Simulation summary

| Crystal | Symmetry | Theory | Shear elastic modulus [GPa] | Elastic modulus (E) [GPa] |
|---|---|---|---|---|
| LiSrN | P4$_2$/mmc | DFT (r2SCAN) | 29 | 76 |